reconstructed m-HfO$_{2}$(001) (initially bare) with 0.9 per nm² of O→2 Cl substitutions, recoil ejection of Cl from the surface, outward normal impulse on an outermost chlorine atom bound to 1 surface hafnium atom, 1.06 nm² simulation cell at 0 K
functional: RPBE on r²SCAN geometries
remark: not checked against measurements
energy to remove a neutral Cl atom to infinity without relaxation: 5.17 eV